low-density amorphous InGaZnO4 (5.53 g/cm³), Ga atom (bonded to 4 O at 1.84 to 1.89 Å), defect-free quenched configuration #6 by LAK on r2SCAN geometries (remark: such values missed their lab check; a learned potential made the glass) -> ⁷¹Ga QCC (C_Q) 19.7 MHz